crystal & symmetry & case & functional & result \\
\hline
trigonal PtTiHfSe$_{6}$ & P3m1 & - & AM05 & near-Fermi-level density of states (DOS, window half-width ≈ 0.2 eV) 0.232 states/eV per atom \\
rhombohedral Cs$_{6}$OCl$_{4}$ & R-3c & uniaxial ε_[0001] = +2%, ε$_{⊥}$ = 0 & DFT (r2SCAN) & strain energy 1.250 meV per atom; uniaxial stress (tension positive) 0.505 GPa \\